When thermal ALD of Ru on Ru(0001) from Ru(tmm)(CO)3, then (CH3)2NNH2 (doses: 10 Pa for 2 s then 100 Pa for 10 s, with 5 s purges, tmm: trimethylenemethane) is calculated with a mean-field microkinetic model on optB88-vdW//rev-vdW-DF2 (worse than guessing on published processes) (remark: this model missed its lab check; the model has no sink for the precursor's carbon, so any that stays limits growth; unlimited, CVD-like growth from an endless supply of gas, with solid C favoured; the precursor alone deposits more if its residues can form a compound), the net per-cycle Ru growth at 400 °C is 6.7 atoms/nm².